Computed values

crystal & symmetry & system & theory & hole eff. mass (directional harmonic avg.) [m_0] & strain energy per atom [meV atom⁻¹] & average in-plane normal stress (+ tensile, − compressive) [GPa] \\
\hline
Pb3Ti2SnO9 & Pm, monoclinic & +2% (001) biaxial strain, out-of-plane dimension fixed & PBEsol & 0.636 & 8.496 & 5.359 \\
Pb3Zr2TiO9 & Amm2, orthorhombic & (100) plane strained biaxially by -3% & r2SCAN+rVV10 & 0.667 & 20.61 & -8.645 \\